Simulation summary

transition-state theory on optB88-vdW//r²SCAN+rVV10 predicts that the reaction RuEt(CO)2* + H2 → RuH(CO)2* + C2H6 on TiN(111), with a full layer of O in the places of the next N, and H on one O in three, carrying the product of O-H* + RuCpEt(CO)2 → O-RuEt(CO)2* + CpH (supercell area 0.93 nm², p_gas = 10 Pa) (remark: not checked against measurements; a higher saddle may lie on the way; the precursor's own reaction is doubtful) has a log10(r_net / s⁻¹) per site at 150 °C, competing reactions neglected of -12.5, a log10(r_net / s⁻¹) per site at 250 °C, competing reactions neglected of -9.6, a log10(r_net / s⁻¹) per site at 350 °C, competing reactions neglected of -7.6 and a log10(r_net / s⁻¹) per site at 450 °C, competing reactions neglected of -6.2.
transition-state theory on ωB97M-V//r²SCAN+rVV10 predicts that the reaction Mo(CO)6 → MoC6O6* (in which its C bonds to the surface's O) on aminated monoclinic HfO2(001), with 3.8 bridging NH2 and 3.8 bridging OH per nm² (1.06 nm² cell, gas at 10 Pa) (remark: r2SCAN+rVV10 missed its lab check on sticking probabilities; the product can fall back, so it assumes a further step that takes 1 s; the slab has a lower form; with estimated vibrations) has a log10(r_net / s⁻¹) per site at 150 °C, competing reactions neglected of -11.9, a log10(r_net / s⁻¹) per site at 250 °C, competing reactions neglected of -12.4, a log10(r_net / s⁻¹) per site at 350 °C, competing reactions neglected of -12.8 and a log10(r_net / s⁻¹) per site at 450 °C, competing reactions neglected of -13.0.
transition-state theory on r²SCAN+rVV10 predicts that the reaction AlH3(NMe3) → AlH2(NMe3)* + H* (AlH3(NMe3) = trihydrido(trimethylamine)aluminium) at a full inhibitor layer of (dimethylamino)trimethylsilane (bound by SiMe3(NMe2) → SiC5H14N* + ½ H2; 1.9 per nm²), less one molecule per cell, on bare ruthenium(0001) (supercell area 1.57 nm², p_gas = 10 Pa) (remark: not checked against measurements; an unconfirmed saddle; assumes that the H is carried off; with estimated vibrations) has a log10(r_net / s⁻¹) per site at 150 °C, competing reactions neglected of 4.4, a log10(r_net / s⁻¹) per site at 250 °C, competing reactions neglected of 4.4 and a log10(r_net / s⁻¹) per site at 350 °C, competing reactions neglected of 4.3.
transition-state theory on optB88-vdW//r²SCAN+rVV10 gives the reaction Ru(EtCp)2 → C14H17Ru* + H* (by C-H scission; Ru(EtCp)2 = bis(ethylcyclopentadienyl)ruthenium) at a full inhibitor layer of butanethiol (bound by BuSH → C4H9S* + ½ H2; 5.9 per nm²) on bare copper(100) (supercell area 1.01 nm², p_gas = 10 Pa) (remark: not checked against measurements; a surface atom is drawn up, over an unknown barrier; crowded by its periodic images; from a constrained structure, not a true saddle; its electronic state is in doubt; the final products' energy is unknown; with estimated vibrations) a log10(r_net / s⁻¹) per site at 150 °C, competing reactions neglected of -39.4, a log10(r_net / s⁻¹) per site at 250 °C, competing reactions neglected of -32.0 and a log10(r_net / s⁻¹) per site at 350 °C, competing reactions neglected of -26.9.
transition-state theory on rev-vdW-DF2//r²SCAN+rVV10 gives the reaction [C6H6N]* + HfCp2Cl2 → Cl* + [C6H6N]Hf(C5H5)2Cl* (HfCp2Cl2 = dichlorobis(cyclopentadienyl)hafnium) at a full inhibitor layer of aniline (bound by aniline → C6H6N* + ½ H2; 2.7 per nm²), less one molecule per cell, on bare tungsten(110) (supercell area 1.48 nm², p_gas = 10 Pa) (remark: not checked against measurements; from a constrained structure, not a true saddle; the product can fall back, so it assumes a further step that takes 1 s; with estimated vibrations) a log10(r_net / s⁻¹) per site at 150 °C, competing reactions neglected of -7.0, a log10(r_net / s⁻¹) per site at 250 °C, competing reactions neglected of -6.0 and a log10(r_net / s⁻¹) per site at 350 °C, competing reactions neglected of -7.3.
transition-state theory on r²SCAN+rVV10 predicts that the reaction O-H* + Cu(dmap)2 → O-Cu(dmap)* + Hdmap (Cu(dmap)2 = bis(1-dimethylamino-2-propoxo)copper) at a full inhibitor layer of (dimethylamino)trimethylsilane (bound by SiMe3(NMe2) + H* → SiC3H9* + C2H7N; 2.8 per nm²), less one molecule per cell, on amorphous SiO2 with 4.1 OH per nm² (1.45 nm² cell, gas at 10 Pa) (remark: not checked against measurements; an unconfirmed saddle; one patch of a glass that a learned potential made; the slab has a lower form; with estimated vibrations) has a log10(r_net / s⁻¹) per site at 150 °C, competing reactions neglected of -1.6, a log10(r_net / s⁻¹) per site at 250 °C, competing reactions neglected of -1.6 and a log10(r_net / s⁻¹) per site at 350 °C, competing reactions neglected of -1.9.
transition-state theory on optB88-vdW//r²SCAN+rVV10 gives the reaction O-[C10H23Si]* + MoO2Cl2 → O-MoOCl2(O[C10H23Si])* at a full inhibitor layer of (dimethylamino)dimethyl(octyl)silane (bound by SiMe2(nOct)(NMe2) + H* → SiC10H23* + C2H7N; 2.7 per nm²) on a-Al2O3 with an OH site density of 7.2 sites/nm² (supercell area 1.11 nm², p_gas = 10 Pa) (remark: not checked against measurements; an unconfirmed saddle; one patch of a glass that a learned potential made; the product can fall back, so it assumes a further step that takes 1 s; the slab has a lower form; with estimated vibrations) a log10(r_net / s⁻¹) per site at 250 °C, competing reactions neglected of -8.6, a log10(r_net / s⁻¹) per site at 400 °C, competing reactions neglected of -8.7 and a log10(r_net / s⁻¹) per site at 550 °C, competing reactions neglected of -9.8.
transition-state theory on rev-vdW-DF2//r²SCAN+rVV10 gives the reaction C6H13S* → C6H13* + S* at a full inhibitor layer of hexanethiol (bound by HexSH → C6H13S* + ½ H2; 5.9 per nm²) on bare Mo(110) (1.54 nm² cell) (remark: r2SCAN+rVV10 missed its lab check on layers' densities and losses; the loss may only thin the layer; the product can fall back, so it assumes a further step that takes 1 s; the products may lie far above their lowest places; with estimated vibrations) a log10(r_net / s⁻¹) per site at 150 °C, competing reactions neglected of -1.3, a log10(r_net / s⁻¹) per site at 250 °C, competing reactions neglected of -1.0, a log10(r_net / s⁻¹) per site at 350 °C, competing reactions neglected of -0.9 and a log10(r_net / s⁻¹) per site at 450 °C, competing reactions neglected of -0.7.